Simulation summary

Cr₅RhIr₆ in Immm
functional: r²SCAN
plasma frequency: 3.65 eV
rms Fermi velocity: 2.94 ×10⁵ m/s
resistivity times mean free path: 12.2 ×10⁻¹⁶ Ω m²
lowest plasma frequency: 3.12 eV
highest plasma frequency: 4.41 eV
resistivity times mean free path along best axis: 8.49 ×10⁻¹⁶ Ω m²